Calculated properties

Formula & System & Method & Remark & Result \\
\hline
ionization equilibrium [WO$_2$Cl$_2$(OH)(H$_2$O)]⁻ ⇌ H⁺ + [WO$_2$Cl$_2$(OH)$_2$]²⁻ in water & - & PBE0-D3(BJ)/SMD//B3LYP-D4 with no outer waters and a literature proton hydration energy & the same calculation in ωB97M-V/SMD missed its lab check; the method's mean absolute error on like measurements is 4.1 log units & pKa value at 25 °C 6.0 \\
[Ga(OH)(H$_2$O)$_5$]2+ = [Ga(OH)$_2$(H$_2$O)$_4$]+ + H+ (aqueous) & - & PBE0-D3(BJ)/SMD//B3LYP-D4 with 12 explicit outer waters & the same calculation in ωB97M-V/SMD missed its lab check; the method's mean absolute error on like measurements is 2.2 log units; a structure keeps a stray imaginary mode & pKa value at 25 °C 3.1 \\
the aqueous equilibrium [SeO3(OH)]⁻ ⇌ [SeO4]²⁻ + H⁺ & - & ωB97M-V/SMD//B3LYP-D4 with 12 explicit outer waters plus a DLPNO-CCSD(T) correction found without them & the same calculation in ωB97M-V/SMD missed its lab check; the method's mean absolute error on like measurements is 1.9 log units & pKa value at 25 °C 3.5 \\
acid ionization of [MoO$_2$(OH)$_2$(H$_2$O)] to [MoO$_3$(OH)]⁻ and H⁺ with loss of H$_2$O in aqueous solution & - & ωB97M-V/SMD//B3LYP-D4 with 12 explicit outer waters & this method missed its lab check; the method's mean absolute error on like measurements is 1.6 log units & pKa value at 25 °C -0.8; Δ$_r$G° at 25 °C -4.6 kJ/mol \\
reaction [Zr(C$_2$H$_4$NO$_2$)(OH)$_3$(H$_2$O)](aq) ⇌ [Zr(C$_2$H$_4$NO$_2$)(OH)$_4$]⁻(aq) + H⁺(aq) & ligand, in any protonation state: glycinate & ωB97M-V/SMD//B3LYP-D4 with no outer waters and a literature proton hydration energy & this method missed its lab check; the method's mean absolute error on like measurements is 4.1 log units & pKa value at 25 °C 6.9; Δ$_r$G° at 25 °C 39.1 kJ/mol \\
H⁺ release from [Ru(C$_2$H$_7$O$_7$P$_2$)(H$_2$O)$_5$]²⁺ yielding [Ru(C$_2$H$_6$O$_7$P$_2$)(H$_2$O)$_4$]⁺ + H$_2$O in water & ligand, in any protonation state: 1-hydroxyethane-1,1-diphosphonate & r2SCAN-D4/SMD//B3LYP-D4 with no outer waters and a literature proton hydration energy & the same calculation in ωB97M-V/SMD missed its lab check; the method's mean absolute error on like measurements is 4.0 log units & pKa value at 25 °C -7.3 \\
reaction [MoF(OH)$_3$(H$_2$O)$_2$](aq) ⇌ [MoF(OH)$_4$(H$_2$O)]⁻(aq) + H⁺(aq) & - & PBE0-D3(BJ)/SMD//B3LYP-D4 with no outer waters and a literature proton hydration energy & the same calculation in ωB97M-V/SMD missed its lab check; the method's mean absolute error on like measurements is 4.1 log units & pKa value at 25 °C 8.7 \\
[Al(HSO$_4$)(H$_2$O)$_5$]2+ = [Al(SO$_4$)(H$_2$O)$_5$]+ + H+ (aqueous) & ligand, in any protonation state: sulfate & DLPNO-CCSD(T)/CBS//B3LYP-D4 plus ωB97M-V/SMD solvation with no outer waters and a literature proton hydration energy & the same calculation in ωB97M-V/SMD missed its lab check; the method's mean absolute error on like measurements is 4.4 log units & pKa value at 25 °C -7.8 \\